Calculated properties

With r2SCAN+D3(BJ), we obtain for a sheet of CuI (P4/nmm) (5 layers) a direction-averaged hole mass m_h (harmonic mean) of 0.534 m₀.
With rev-vdW-DF2, we obtain for O substituting for N (next to 6 Hf) in Hf3Zr2N5 (R-3m) (6.67% O) a near-Fermi-level density of states (DOS, window half-width ≈ 0.4 eV) of 0.316 states/eV per atom.
Calculations on an atomically thin sheet of TiSe₂ (titanium diselenide) with PBEsol+SOC yield a near-Fermi-level density of states (DOS, window half-width ≈ 0.4 eV) of 0.301 states/eV per atom.
Calculations on the (110) surface of SnGeO4 (I41md) (9.2 Å film) with MACE-MPA-0+D3(BJ) (machine-learned potential) yield a surface energy per unit area of 1.26 J/m^2.
Calculations on the (112̄0) Li₂ZrMoO₆ surface (R3̄) (5.1 Å thick layer) with HSE06@PBE yield a calculated band gap of 5.33 eV.
With MACE-MPA-0 (machine-learned potential), we obtain for the Ta_{Sc} defect in rock-salt scandium nitride (1 out of 16) a substitution energy E_sub of 0.28 eV.
Calculations on NaAlSi (P4/nmm) (biaxially strained by +0.75% in the (001) plane) with GGA-PBEsol yield a near-Fermi-level density of states (DOS, window half-width ≈ 0.4 eV) of 0.153 states/eV per atom.
Calculations on the Cuᵢ× defect in Al₂S₃ (aluminum sulfide) (Cc) (30-atom host supercell, S-rich regime) with r²SCAN yield an E_f of 2.16 eV.